Relaxed structures from a DFT study of the gas-phase ligand exchange CuI + Al(C2H5)3 → Cu(C2H5) + Al(C2H5)2I

They can include metastable forms and fragments. Learned potentials proposed many of the starting structures.

An intermediate (1 Al, 6 C, 1 Cu, 15 H and 1 I atoms, singlet), relaxed in ωB97X-D3(BJ):
24
pbc="F F F"
Cu -1.913 -0.649 0.496
I -0.846 -2.457 1.742
Al 0.41 -0.534 0.096
C -1.208 0.802 -0.715
H -0.348 0.836 -1.418
H -2.03 0.583 -1.428
C -1.396 2.198 -0.099
H -2.301 2.25 0.529
H -0.548 2.471 0.545
H -1.491 2.982 -0.87
C 1.039 -1.6 -1.418
H 1.646 -0.956 -2.083
H 1.736 -2.37 -1.041
C -0.091 -2.264 -2.217
H -0.79 -1.516 -2.632
H 0.279 -2.861 -3.067
H -0.686 -2.939 -1.58
C 1.489 0.573 1.292
H 1.743 1.505 0.751
H 2.457 0.065 1.454
C 0.846 0.908 2.646
H 1.465 1.593 3.25
H 0.681 -0.002 3.243
H -0.142 1.385 2.526

An intermediate (1 Al, 6 C, 1 Cu, 15 H and 1 I atoms, singlet), relaxed in ωB97X-D3(BJ):
24
pbc="F F F"
Cu -0.557 -1.812 1.261
I -0.55 -3.03 -0.849
Al 0.023 -0.277 -0.487
C 0.298 0.009 1.653
H -0.021 -0.435 2.633
H 1.398 -0.058 1.695
C -0.144 1.483 1.687
H 0.244 2.007 2.576
H -1.239 1.581 1.686
H 0.226 2.041 0.81
C 1.786 -0.004 -1.286
H 2.099 1.038 -1.081
H 1.679 -0.061 -2.385
C 2.876 -0.978 -0.817
H 2.612 -2.02 -1.057
H 3.857 -0.773 -1.279
H 3.022 -0.932 0.276
C -1.659 0.523 -1.102
H -1.581 1.624 -1.047
H -1.777 0.293 -2.176
C -2.901 0.046 -0.335
H -3.826 0.558 -0.65
H -3.064 -1.035 -0.478
H -2.802 0.212 0.753
